DFT results

[DFT-HSE06] CeSiO4 (I4_1/amd, no. 141): net moment = 0.00 μB/atom
[DFT-r2SCAN] MgSiAs2 (Pna2_1, no. 33): net moment = 0.00 μB/atom
[r2SCANh] actinium gallium oxide AcGaO3 (R-3c, no. 167): net moment = 0.00 μB/atom
[DFT (LDA)] Ba3Nd2F12 (P-6) (remark: 4f moments left out): net moment = 0.00 μB/atom
[DFT-r2SCAN] zinc cobalt gallium oxide Zn2CoGa3O8 (R-3m, no. 166): net moment = 0.00 μB/atom
[DFT-r2SCAN] VFeAl4 (P4/mmm): net moment = 0.00 μB/atom
[DFT-r2SCAN] titanium niobium nitride TiNbN2 (P4/mmm, no. 123): net moment = 0.00 μB/atom
[r2SCAN+rVV10] radium zirconium sulfide RaZrS3 (Pnma, no. 62): net moment = 0.00 μB/atom
[DFT-r2SCAN] ZnIn2GeP4 (I-42m, no. 121): net moment = 0.00 μB/atom
[DFT-HSE06] La2MgSnO6 (P21/c): net moment = 0.00 μB/atom
[DFT-r2SCAN] MoBSe (P-3m1): net moment = 0.00 μB/atom
[DFT-r2SCAN] BaLaTi2O5N (P1, no. 1): net moment = 0.00 μB/atom